First-principles data

Task: estimate the PBEsol on r²SCAN geometries result for Ti on W's site in amorphous W39Si23N38 (mean over sites) (remark: not checked against measurements; a learned potential made the glass; sites were chosen for an easy hop of the host's atom).
Answer: solute–vacancy binding energy for an adjacent W vacancy (positive = attraction) -0.24 eV, activation barrier for a jump into an adjacent vacant W site 0.96 eV and relative activation energy for vacancy hopping vs W (barrier difference less binding) -0.23 eV

Q: What does r²SCAN give for Sn substituting for W in amorphous W36Si14N50 (arithmetic mean over sites) (remark: not checked against measurements; a learned potential made the glass; only 1 site gave a value; sites were chosen for an easy hop of the host's atom)?
A: The solute–vacancy binding energy for an adjacent W vacancy (positive = attraction) is 0.52 eV and the relative activation energy for vacancy hopping vs W (barrier difference less binding) is -0.71 eV.

Q: What does r²SCAN give for Ge substituting for W in amorphous WN (arithmetic mean over sites) (remark: not checked against measurements; a learned potential made the glass; some hops don't start from their lowest state; only 1 site gave a value; sites were chosen for an easy hop of the host's atom)?
A: The solute–vacancy binding energy for an adjacent W vacancy (positive = attraction) is -0.38 eV.

Task: estimate the r²SCAN result for Au substituting for W in amorphous W50Si20N30 (arithmetic mean over sites) (remark: not checked against measurements; a learned potential made the glass; some hops differ from the host atom's; only 1 site gave a value; sites were chosen for an easy hop of the host's atom).
Answer: solute–vacancy binding energy for an adjacent W vacancy (positive = attraction) 0.41 eV and relative activation energy for vacancy hopping vs W (barrier difference less binding) -1.89 eV